DFT (r2SCAN) predicts that rhombohedral TcCoO3 (R-3) has a formation energy of -1.45 eV/atom.